First-principles data

[r²SCAN molecular dynamics] Si in Fd-3m, no. 227, PKA on the Si sublattice, primary knock-on atom with 4 bonds to Si, given 24.8 eV of kinetic energy along [-1 0.03 0.54], 40° from head-on with a bonded neighbor, aimed 1.1 Å wide of the Si atom 3.7 Å ahead, one 144-atom simulation at 0 K (remark: from the last frame, without relaxing): number of surviving Si vacancies = 0.00, number of surviving interstitials, off-site atoms and antisites = 2, number of atoms relocated to another lattice site of their own species = 0.00, final PKA distance d_final from its starting site = 1.3 Å